| Crystal | Space group | System | Functional | Remark | Result | measured |
|---|---|---|---|---|---|---|
| AuPd | R3̄m | Pd_Au× defect, 32-atom cell, Pd-rich growth conditions | r2SCAN | doubtful | defect formation energy 0.0 eV | - |
| ordered Ga₀.₄Al₀.₆As₀.₂Sb₀.₈ | Imm2 | - | PET-OMAD-S (machine-learned potential) | - | Debye temperature derived from elastic moduli 271.0 K | - |
| MoS₂Se₂Ti | P3m1 | - | r2SCAN | doubtful | electronic DOS in a window of about ±0.4 eV centered on the Fermi energy 0.190 states/eV per atom | - |
| antimony(III) phosphate | P2₁/m | atomically thin sheet, 1 ML | PBE+D3(BJ) | - | nearest-neighbor distance averaged over all atoms 1.626 Å; distance between the outermost atomic planes 3.095 Å; lattice parameter a 4.784 Å; unit-cell edge length b 6.792 Å | - |
| rock-salt SnSe | Fm-3m | (110) surface, 18.9 Å film | r²SCAN+rVV10 | - | vacuum work function 4.2 eV | SnSe (Pnma): work function 3.9 eV |
| FeNi | - | film with its surfaces parallel to the (110) planes, film thickness ~9 Å, {100}-oriented with respect to the parent cubic axes | PBEsol | - | vacuum work function 4.7 eV | - |
| ordered Mg₀.₅Zn₀.₅O | Cm | V_Zn× defect (site 2 of 3), cell size N_atoms = 36 | PBE | - | net spin magnetic moment per cell 2 Bohr magnetons; largest single-site spin moment (m_max) 0.279 Bohr magnetons | - |
| potassium hexafluoroplatinate(IV) | P3̄m1 | (101̄0) face, 15.3 Å slab | PBE | - | γ_surf 0.2 J/m2 | - |
| ordered Ge₀.₅Si₀.₅O₂ | P2₁ | P_O defect (site 1 of 4), site fraction 1/16 | PBEsol | - | substitution energy E_sub 5.2 eV | - |
| (112̄0) CGeSi₂ surface | P3m1 | 3.5 Å slab | r2SCAN | - | conduction band minimum below the vacuum level 4.4 eV | - |
| SnGe3O4 | I4mm | - | SevenNet-l3i5 (machine-learned potential) | doubtful: it includes the strain energy of another functional's geometry | SnO–GeO mixing energy (P4/nmm endmembers as reference) 2.853 meV atom⁻¹ | - |
| Ba₃O₉SnZr₂ | Cmmm | - | PBE+U | - | mean atomic volume 15 A^3/atom | - |
| BiSbSe₂Te | R3m | - | PBE+D3(BJ) | - | computed band gap 0.4 eV | BiSbSe2Te (phase not stated): band gap 0.3 eV (single crystal, approximate, bulk gap of topological insulator) |
| ordered MgHf₀.₅Ti₀.₅O₃ | P4/mmm | - | MACE-MPA-0 (machine-learned potential) | - | second-order elastic constant C44 48.54 GPa; highest zone-center phonon frequency of the computed cell 881.5 1/cm; Poisson's ratio (Voigt–Reuss–Hill average) 0.328; polycrystalline longitudinal sound velocity 7.505 km/s; transverse elastic wave velocity in the polycrystal 3.799 km/s; Debye temperature derived from elastic moduli 547.6 K | - |
| Hf4PdCd | C2/m | (100) surface, 11.8 Å film | r2SCAN | doubtful: it includes the strain energy of another functional's geometry | γ_surf 2.9 J/m2 | - |
| B₂Co₃Ni | Cmmm | - | rVV10 | - | electronic DOS in a window of about ±0.4 eV centered on the Fermi energy 0.979 states/eV per atom; degree of spin polarisation around EF -41.02 %; largest single-site spin moment (m_max) 0.961 Bohr magnetons | - |